Formula	Space group	System	Theory	Electronic DOS in a window of about ±0.2 eV centered on the Fermi energy [states/eV per atom]	Strain-induced change in total energy [meV per atom]	avg. in-plane stress (+ = tension) [GPa]
HfTiSe4	P2/m	+1% biaxial strain in the (100) plane	rVV10	0.221	1.722	1.169